TmAgTe2 (thulium silver telluride) (P3m1), carriers: holes; a model fitted to full electron-phonon transport (PBEsol, on bands fitted to HSE06's); maximum p-type power factor: 10 μW/(cm K²)
Cs-In-Bi compound Cs3InBi2 (Ibam); a model fitted to full electron-phonon transport (PBEsol, on bands fitted to HSE06's, with spin-orbit coupling); maximum p-type power factor: 7 μW/(cm K²)
Li4In3AlGe4 (lithium indium aluminum germanide) (P-43m), carriers: holes; a model fitted to full electron-phonon transport (PBEsol, on bands fitted to HSE06's, with spin-orbit coupling); maximum p-type power factor: 58 μW/(cm K²)
TmAgGeTe3 (P3m1), carriers: holes; a model fitted to full electron-phonon transport (PBEsol, on bands fitted to HSE06's); maximum p-type power factor: 18 μW/(cm K²)